Ta₂Nb₂CN₃ [Amm2, No. 38] by r²SCAN → room-temperature resistivity 23.8 μΩ-cm
Y₃InN [Pm3̄m, No. 221], under biaxial strain of +2.25% in the (001) plane, other dimensions fixed by r²SCAN → room-temperature resistivity 28.5 μΩ-cm
Ti₂Te [I4/mmm, No. 139] by GGA-PBEsol → room-temperature resistivity 20.2 μΩ-cm
L12 TiIr₃ [Pm3̄m, No. 221] by r²SCAN → room-temperature resistivity 12.8 μΩ-cm